{"compound": "hydroxylated α-Al₂O₃ (0001) with a bridging OH density of 15.3 nm⁻²", "system": "reaction OH* + H2O2 → OOH* + H2O (surface group's replacement), periodic cell with a 1.37 nm² cross section", "method": "transition-state theory on HSE06-D3(BJ)//r²SCAN+rVV10", "remark": "not checked against measurements; a lower path may exist; the product isn't quite the equation's; the products lie above the transition state", "log10(kf/s⁻¹) at 100 °C starting from the adsorbed pre-reaction complex": -25.4, "log10(kf/s⁻¹) at 200 °C starting from the adsorbed pre-reaction complex": -17.2, "log10(kf/s⁻¹) at 300 °C starting from the adsorbed pre-reaction complex": -11.9, "log10(kf/s⁻¹) at 400 °C starting from the adsorbed pre-reaction complex": -8.1}
{"compound": "clean (1̄11) facet of m-HfO₂", "system": "ligand transfer O* + BBr3 → O-BBr2* + Br*, which hands Br to a top Hf atom (originally bonded to 6 O), lateral cell area of 1.31 nm²", "method": "transition-state theory on ωB97M-V//r²SCAN+rVV10", "remark": "not checked against measurements; a higher saddle may lie on the way; the saddle covers only a later part of the step", "log10 of the rate coefficient in s⁻¹ for crossing the activation barrier from the adsorbed state, 150 °C": 9.8, "log10 of the rate coefficient in s⁻¹ for crossing the activation barrier from the adsorbed state, 250 °C": 10.3, "log10 of the rate coefficient in s⁻¹ for crossing the activation barrier from the adsorbed state, 350 °C": 10.7}
{"compound": "bare Rh(111) facet", "system": "reaction NMe2* → NMe* + CH3* (ligand's decomposition on a metal; following HNMe2 → NMe2* + H), 0.99 nm² slab cell", "method": "transition-state theory on rev-vdW-DF2//r²SCAN+rVV10", "remark": "not checked against measurements; its electronic state is in doubt; r2SCAN+rVV10's magnetism here may be an artefact", "common logarithm of the reaction rate constant over the barrier (s⁻¹) at T = 100 °C": -6.6, "common logarithm of the reaction rate constant over the barrier (s⁻¹) at T = 200 °C": -2.4, "common logarithm of the reaction rate constant over the barrier (s⁻¹) at T = 300 °C": 0.4, "common logarithm of the reaction rate constant over the barrier (s⁻¹) at T = 400 °C": 2.3}
{"compound": "H/Ge(111) at a coverage of one H on every top-layer Ge atom", "system": "etch step (*Ge)GeH(OH)2 → *GeH + Ge(OH)2(g) (Ge(OH)2 leaving), periodic slab with a lateral area of 1.25 nm²", "method": "transition-state theory on HSE06-D3(BJ)//r²SCAN+rVV10 with a CCSD(T) cluster correction", "remark": "r2SCAN+rVV10 missed its lab check on barriers", "decadic logarithm of the rate coefficient in s⁻¹ for passage over the barrier at 25 °C": -21.1, "decadic logarithm of the rate coefficient in s⁻¹ for passage over the barrier at 250 °C": -6.2, "decadic logarithm of the rate coefficient in s⁻¹ for passage over the barrier at 600 °C": 1.7}
{"compound": "amorphous SiO2 with 4.1 OH per nm²", "system": "etch step (*O)3SiF + HF(g) + iPrOH(g) → (*O)2SiF2 + *OH + CH3(CH(CH3)(OH))(g) (HF breaking the Si-O back bond, with iPrOH as the proton's relay), at the Si that starts bonded to F at 1.58, O at 1.60, O at 1.61 and O at 1.63 Å, whose 1.61 Å bond breaks, 1.45 nm² cell", "method": "transition-state theory on HSE06-D3(BJ)//r²SCAN+rVV10 with a CCSD(T) cluster correction", "remark": "r2SCAN+rVV10 missed its lab check on barriers; a higher saddle may lie on the way; one patch of a glass that a learned potential made; one site of one small amorphous model; the reference surface relaxed to a lower form; the surface is metastable, as it has a lower form", "log₁₀[k(25 °C)/s⁻¹] for reaction from the adsorbed complex": -8.8, "log₁₀[k(250 °C)/s⁻¹] for reaction from the adsorbed complex": 0.2, "log₁₀[k(600 °C)/s⁻¹] for reaction from the adsorbed complex": 4.9}
{"compound": "LaF3(0001)", "system": "ligand transfer F* + NbCl5 → Cl* + NbFCl4, which hands Cl to a top La atom (originally bonded to 9 F), 1.33 nm² cell", "method": "transition-state theory on r²SCAN+rVV10", "remark": "this method missed its lab check on barriers; a higher saddle may lie on the way; a lower path may exist; the products lie above the transition state", "log10 of the rate coefficient in s⁻¹ for crossing the activation barrier from the adsorbed state, 150 °C": 1.1, "log10 of the rate coefficient in s⁻¹ for crossing the activation barrier from the adsorbed state, 250 °C": 3.1, "log10 of the rate coefficient in s⁻¹ for crossing the activation barrier from the adsorbed state, 350 °C": 4.5}
{"compound": "otherwise H-covered 4H-SiC(0001) with bilayer steps", "system": "reaction SiH3* + H* → SiH2* + H2(g) (elimination from an adsorbed fragment; the group's H leaves with the other site's H) at an atom of a step's edge and a top atom bonded to it (C-SiH3 and Si-H), 2.62 nm² cell", "method": "transition-state theory on rev-vdW-DF2//r²SCAN+rVV10", "remark": "not checked against measurements", "log k (base 10, s⁻¹) relative to the beginning of the reaction pathway, T = 1100 °C": 2.7, "log k (base 10, s⁻¹) relative to the beginning of the reaction pathway, T = 1350 °C": 4.4, "log k (base 10, s⁻¹) relative to the beginning of the reaction pathway, T = 1600 °C": 5.7}
{"compound": "β-Si₃N₄(0001) with NH₂ at 6.0 × 10¹⁴ cm⁻² and NH at 6.0 × 10¹⁴ cm⁻²", "system": "reaction Al-N-H* + SiH2Cl2 → Al-N-SiH2Cl* + HCl (next cycle's ligand exchange; following N-H* + AlMe3 → N-AlMe2* + CH4 and then N-AlMe2* + NH3 → N-AlMe(NH2)* + CH4 and then N-AlMe(NH2)* + NH3 → N-Al(NH2)2* + CH4; the grafted Al is bonded to one N and two NH2 of the surface), periodic cell with a 1.50 nm² cross section", "method": "transition-state theory on HSE06-D3(BJ)//r²SCAN+rVV10", "remark": "r2SCAN+rVV10 missed its lab check on barriers; the products lie above the transition state", "log10(kf/s⁻¹) at 100 °C starting from the adsorbed pre-reaction complex": 6.0, "log10(kf/s⁻¹) at 200 °C starting from the adsorbed pre-reaction complex": 7.3, "log10(kf/s⁻¹) at 300 °C starting from the adsorbed pre-reaction complex": 8.1, "log10(kf/s⁻¹) at 400 °C starting from the adsorbed pre-reaction complex": 8.6}